1. LaCo2B2 (space group I4/mmm): DFT (LDA) DOS within ~0.2 eV of E_F 0.424 states/eV per atom